Calculated properties

MgCd3B4O10 (P1) by r2SCAN -> enthalpy of formation -2.23 eV/atom
tetragonal BaMn2Cu2As3 (P-4m2) by r2SCAN -> largest local moment 3.85 μ_B, saturation magnetisation μ_0M_s 0.00 T, magnitude of the spin polarization at the Fermi level 0.0 %, min(E_non-FM) − EFM -51 meV per magnetic atom
CeCo2Ni2Si (Amm2) by r2SCAN -> largest local moment 1.43 μ_B, saturation magnetisation μ_0M_s 0.30 T, magnitude of the spin polarization at the Fermi level 50 %
Fe3Co4Ga (P4/mmm) by r2SCAN -> net spin moment 1.87 μ_B/atom
monoclinic Be6Fe2O9 (Cm) by r²SCAN+U -> crystal density 3.59 g cm⁻³
orthorhombic RbSiON (Iba2) by r2SCAN -> bulk modulus 64 GPa
CsCu3Se3 (Pm-3n) by PBEsol -> crystal density 6.04 g cm⁻³, density of states at the Fermi energy 0.66 per eV per atom
Ta4NbB4 (Immm) by PBE -> average volume per atom 12.2 Å^3/atom